Simulation summary

* tetragonal ZrTa2WC4 (I-4m2, no. 119), neutral V(W) center, 32-atom cell: GGA-PBEsol electronic density of states near the Fermi level (within about 0.4 eV) 0.302 states/eV per atom
* RuNiAl12 (Amm2), neutral Al vacancy (next to 9 Al, 1 Ni and 1 Ru), 28-atom cell: r2SCAN-L (remark: doubtful: a label or description may not fit the structure that was computed) electronic density of states near the Fermi level (within about 0.4 eV) 0.366 states/eV per atom
* cubic Ca2Ru2O7 (Fd-3m, no. 227), Lu(Ca) center, 1 in 8: TM electronic density of states near the Fermi level (within about 0.4 eV) 0.614 states/eV per atom
* tetragonal Sc2CoAl8 (P4/mmm, no. 123), neutral Al(i) center, 33-atom cell: GGA-PBEsol electronic density of states near the Fermi level (within about 0.4 eV) 0.375 states/eV per atom
* monoclinic AuSn3 (C2, no. 5): GAM electronic density of states near the Fermi level (within about 0.4 eV) 0.444 states/eV per atom
* hexagonal HfPdNiAl (P6_3mc, no. 186): SOGGA electronic density of states near the Fermi level (within about 0.4 eV) 0.548 states/eV per atom
* hexagonal La6CoZn2 (P-62m, no. 189), neutral V(La) center (14-fold site), 27-atom cell: r²SCAN electronic density of states near the Fermi level (within about 0.4 eV) 1.081 states/eV per atom
* monoclinic HfPt4Ni3 (C2/m, no. 12), Fe(Ni) center (next to 4 Ni and 8 Pt), 1 in 12: GGA-PBEsol (remark: doubtful: it relaxed to a cell whose proportions differ from the given one's by over 8%) electronic density of states near the Fermi level (within about 0.4 eV) 1.055 states/eV per atom, near-E_F spin polarization -24.43 %, net spin magnetization integrated over the cell 8.111 Bohr magnetons, maximum site-projected spin moment 3.108 Bohr magnetons
* orthorhombic CuAgIn2Sb2S8 (Imm2, no. 44): GGA-PBEsol electronic density of states near the Fermi level (within about 0.4 eV) 0.300 states/eV per atom, AgInSbS4–CuInSbS4 mixing energy (Imma endmembers as reference) 4.718 meV/atom
* trigonal Mg3Y3PtPd2 (P31m, no. 157): HISS electronic density of states near the Fermi level (within about 0.4 eV) 0.569 states/eV per atom
* trigonal ordered PtSe1.2Te0.8 (P-3m1, no. 164), P(Te) center (site 2 of 2), 1 in 12: r2SCAN+rVV10 electronic density of states near the Fermi level (within about 0.4 eV) 0.310 states/eV per atom
* orthorhombic Hf6Nb12Al11Hg (Amm2, no. 38): GGA-PBEsol electronic density of states near the Fermi level (within about 0.4 eV) 0.700 states/eV per atom
* rhombohedral Sn2Te3 (R-3m, no. 166), P(Te) center (3-fold site), 1 in 21: r²SCAN (remark: doubtful) electronic density of states near the Fermi level (within about 0.4 eV) 0.401 states/eV per atom
* monoclinic FeMn2S4 (Cm, no. 8): HSE (remark: doubtful: the average over energy may be far from the value at the Fermi level itself, and can even change the other way) electronic density of states near the Fermi level (within about 0.4 eV) 0.176 states/eV per atom
* monoclinic TaSn2S4Se2 (C2/m, no. 12), neutral Ta(Sn) center, 27-atom cell: rVV10 electronic density of states near the Fermi level (within about 0.4 eV) 0.293 states/eV per atom
* fcc Pd, Re(Pd) center, 12.5% Re: LAK electronic density of states near the Fermi level (within about 0.4 eV) 1.197 states/eV per atom, near-E_F spin polarization 1.76 %, maximum site-projected spin moment 2.652 Bohr magnetons